Simulation summary

Calculations on As4 Ge1 Hg1 Mg1 Pb1 [C2, No. 5] with DFT-LDA (remark: doubtful: it includes the strain energy of another functional's geometry) yield an E$_{mix}$ (ref. MgHgPb$_2$As$_4$ and MgHgGe$_2$As$_4$, both I$\bar{4}$) of 3.108 meV/atom.

Calculations on As8 Ge1 Hg2 Mg2 Pb3 [C2, No. 5] with HSE06 hybrid DFT (remark: doubtful: it includes the strain energy of another functional's geometry) yield an E$_{mix}$ (ref. MgHgPb$_2$As$_4$ and MgHgGe$_2$As$_4$, both I$\bar{4}$) of 9.093 meV/atom.